With r2SCAN+rVV10, we obtain for a substrate-free Hf0.5Zr0.5O2 film with a thickness of 3 cation layers, cut parallel to the (001) plane of the polar Pca21 crystal (P ∥ c, alternating Hf/Zr planes, 1 × (OH⁻ on the P+ face, H⁺ on the P− face) adsorbed per 26 Å²) (remark: not checked against measurements) a mean bond length of OH bound to 2 cations (at the polarization's negative face) of 2.18 Å and a mean Bader charge of OH bound to 2 cations (at the polarization's negative face) of -0.68 e.